PW6B95-D3(BJ)//ωB97X-D3(BJ) run on reactant-side complex (gas-phase ligand exchange, AlH₂F + BH₃ → AlH₃ + BH₂F), singlet state (remark: not checked against measurements) finished: enthalpy at 298 K relative to the separated reactants = -169.0 kJ/mol
ωB97M-V//r2SCAN+rVV10 run on fluorinated (101̄0) facet of wurtzite-phase ZnO carrying 11.9 F per square nanometre, ligand transfer F* + CF3COOH → CF3COO* + HF, which hands CF3COO to a top Zn atom (originally bonded to 4 F and 1 O), lateral cell area of 1.34 nm² (remark: not checked against measurements; the product has a lower form; the surface is metastable, as it has a lower form) finished: reaction energy (from the separated reactants to the separated products) = -0.06 eV, desorption energy of the gaseous product = 0.50 eV